Simulation summary

With DFT-r2SCAN, we obtain for Cr impurity in WN [No. 221] (chemical potentials bounded by the elemental phases or spontaneous vacancy formation, competing compounds not considered) (remark: not checked against measurements) a W-rich equilibrium activation enthalpy of interstitial diffusion, with its most stable site as the zero of energy of 6.16 eV and a N-rich equilibrium activation enthalpy of interstitial diffusion, with its most stable site as the zero of energy of 6.16 eV.
With optB86b-vdW on r2SCAN geometries, we obtain for Ga impurity in ZrB₂ [No. 191] (chemical potentials bounded by the elemental phases or spontaneous vacancy formation, competing compounds not considered) (remark: not checked against measurements; may not be converged with the cell's size; this route is in doubt) a Zr-rich equilibrium activation enthalpy of interstitial diffusion, with its most stable site as the zero of energy of 10.99 eV and a B-rich equilibrium activation enthalpy of interstitial diffusion, with its most stable site as the zero of energy of 10.32 eV.
Calculations on Pd impurity in Ni₂Si [No. 62] (chemical potentials bounded by the elemental phases or spontaneous vacancy formation, competing compounds not considered) with DFT-r2SCAN (remark: not checked against measurements; this route is in doubt) yield a Ni-rich equilibrium activation enthalpy of interstitial diffusion, with its most stable site as the zero of energy of 4.33 eV and a Si-rich equilibrium activation enthalpy of interstitial diffusion, with its most stable site as the zero of energy of 5.12 eV.
Calculations on Os impurity in TiSi₂ [No. 70] (chemical potentials bounded by the elemental phases or spontaneous vacancy formation, competing compounds not considered) with DFT-r2SCAN (remark: not checked against measurements) yield a Ti-rich equilibrium activation enthalpy of interstitial diffusion, with its most stable site as the zero of energy of 2.50 eV and a Si-rich equilibrium activation enthalpy of interstitial diffusion, with its most stable site as the zero of energy of 4.04 eV.
Calculations on dissolved Ru in Mo3Si [Pm-3n] (rich limits set by the pure elements or spontaneous vacancies, ignoring other compounds) with RPBE on r2SCAN geometries (remark: not checked against measurements) yield a Mo-rich equilibrium activation enthalpy of interstitial diffusion, with its most stable site as the zero of energy of 6.56 eV and a Si-rich equilibrium activation enthalpy of interstitial diffusion, with its most stable site as the zero of energy of 6.91 eV.
With optB86b-vdW on r2SCAN geometries, we obtain for Ge impurity in MoN [No. 62] (chemical potentials bounded by the elemental phases or spontaneous vacancy formation, competing compounds not considered) (remark: not checked against measurements; the perfect host can distort, which makes this less sure; this route is in doubt) a Mo-rich equilibrium activation enthalpy of interstitial diffusion, with its most stable site as the zero of energy of 6.53 eV and a N-rich equilibrium activation enthalpy of interstitial diffusion, with its most stable site as the zero of energy of 7.61 eV.
With optB86b-vdW on r2SCAN geometries, we obtain for dissolved V in Ta4N5 [I4/m] (rich limits set by the pure elements or spontaneous vacancies, ignoring other compounds) (remark: not checked against measurements) a Ta-rich equilibrium activation enthalpy of interstitial diffusion, with its most stable site as the zero of energy of 5.01 eV and a N-rich equilibrium activation enthalpy of interstitial diffusion, with its most stable site as the zero of energy of 7.34 eV.
Calculations on Ni impurity in ZrC [No. 225] (chemical potentials bounded by the elemental phases or spontaneous vacancy formation, competing compounds not considered) with DFT-r2SCAN (remark: not checked against measurements) yield a Zr-rich equilibrium activation enthalpy of interstitial diffusion, with its most stable site as the zero of energy of 3.27 eV and a C-rich equilibrium activation enthalpy of interstitial diffusion, with its most stable site as the zero of energy of 2.12 eV.
With RPBE on r2SCAN geometries, we obtain for dissolved Si in MoP [P-6m2] (rich limits set by the pure elements or spontaneous vacancies, ignoring other compounds) (remark: not checked against measurements) a Mo-rich equilibrium activation enthalpy of interstitial diffusion, with its most stable site as the zero of energy of 6.08 eV and a P-rich equilibrium activation enthalpy of interstitial diffusion, with its most stable site as the zero of energy of 4.82 eV.
Calculations on Ta impurity in TiB₂ [No. 191] (chemical potentials bounded by the elemental phases or spontaneous vacancy formation, competing compounds not considered) with RPBE on r2SCAN geometries (remark: not checked against measurements; may not be converged with the cell's size; this route is in doubt) yield a Ti-rich equilibrium activation enthalpy of interstitial diffusion, with its most stable site as the zero of energy of 14.05 eV and a B-rich equilibrium activation enthalpy of interstitial diffusion, with its most stable site as the zero of energy of 17.15 eV.
Calculations on Ir impurity in Ta [No. 229] with PBEsol on r2SCAN geometries (remark: the same calculation in r2SCAN missed its lab check) yield an activation energy for interstitial diffusion at equilibrium, referenced to the most stable site of 4.91 eV.
Calculations on Fe impurity in Ti₂N [No. 136] (chemical potentials bounded by the elemental phases or spontaneous vacancy formation, competing compounds not considered) with RPBE on r2SCAN geometries (remark: not checked against measurements) yield a Ti-rich equilibrium activation enthalpy of interstitial diffusion, with its most stable site as the zero of energy of 1.62 eV and a N-rich equilibrium activation enthalpy of interstitial diffusion, with its most stable site as the zero of energy of 3.30 eV.
Calculations on Pd impurity in V₂N [No. 162] (chemical potentials bounded by the elemental phases or spontaneous vacancy formation, competing compounds not considered) with DFT-r2SCAN (remark: not checked against measurements) yield a V-rich equilibrium activation enthalpy of interstitial diffusion, with its most stable site as the zero of energy of 3.96 eV and a N-rich equilibrium activation enthalpy of interstitial diffusion, with its most stable site as the zero of energy of 5.60 eV.
With RPBE on r2SCAN geometries, we obtain for dissolved Mg in RhSi [Pnma] (rich limits set by the pure elements or spontaneous vacancies, ignoring other compounds) (remark: not checked against measurements) a Rh-rich equilibrium activation enthalpy of interstitial diffusion, with its most stable site as the zero of energy of 3.57 eV and a Si-rich equilibrium activation enthalpy of interstitial diffusion, with its most stable site as the zero of energy of 3.01 eV.